Simulation summary

Q: What does HSE06 give for triclinic C12H10Br4 [P-1, no. 2]?
A: The calculated band gap is 4.48 eV.